First-principles data

InGaZnO4 in the amorphous phase, O atom (bonded to 1 In, 1 Ga and 1 Zn at 1.80 to 2.18 Å), quenched structure 1, no defects | LAK on r²SCAN geometries (remark: such values missed their lab check; a learned potential made the glass) | ¹⁷O quadrupole coupling C_Q (eQV_zz/h): 4.40 MHz